crystal; space group; system; method; calculated bandgap [eV]
ordered Sn0.5Si1.5GeC; Amm2; at 1.5 GPa; SCAN; 0.00
Zn3S2Se; C222; -; PBE+D3(BJ); 1.16
PtCo2Fe; C2/m; constrained to the FeCo2Ni lattice; PBEsol; 0.00
PdMoGe; P-62m; -1.5% equibiaxial strain in (10-10); PBE; 0.00